Q: What does PET-OMat-S (machine-learned potential) give for Zr3Cu2 in I4/mmm?
A: The V/N is 19 A^3/atom.